Calculated properties

Task: estimate the HSE06 hybrid DFT result for ordered Cd0.5Hg0.5S0.5Se0.5 (Cm).
Answer: computed widest gap near the Fermi level 0.766 eV and computed gap between filled and empty levels 0.766 eV

Task: estimate the HSE06 hybrid DFT result for a neutral rubidium-site vacancy (VRb) in Rb2SrCdAs2 (P-4m2) (24-atom cell, chemical potentials of the pure elements) (remark: doubtful: it includes the strain energy of another functional's geometry).
Answer: defect formation energy 2.21 eV

Q: What does r2SCAN meta-GGA give for a sheet of Nb2Sn3S7Se3 (Cm) (1 layer)?
A: The electron affinity is 5.55 eV.

Q: What does r2SCAN+rVV10 give for a silver-on-niobium substitution (AgNb) in L12 NbRu3 (1/8 substitution)?
A: The density of states within about 0.4 eV of the Fermi level is 1.069 states/eV per atom.

Task: estimate the DFT-LDA result for the Co3Pd (100) surface (I4/mmm) (thickness t = 7.2 Å).
Answer: density of states within about 0.2 eV of the Fermi level 1.387 states/eV per atom, spin polarisation near the Fermi level -72.83 % and largest spin moment on one atom 1.886 μB

Task: estimate the MACE-MPA-0 (machine-learned potential) result for Ti3SnC (Pm-3m).
Answer: longitudinal speed of sound in a polycrystal 6.134 km/s, transverse speed of sound in a polycrystal 3.391 km/s and elastic Debye temperature 456.1 K

Q: What does HSE06 hybrid DFT give for a nitrogen-on-selenium substitution (NSe) in Ba2Zn2O2SeTe (P3m1) (1/4 substitution)?
A: The substitution energy is 4.82 eV.

Task: estimate the HISS result for the (001) surface of wolframite-type FeVO4 (P2/c) (9.5 Å film) (remark: not the ground state).
Answer: net moment 0.83 μB per atom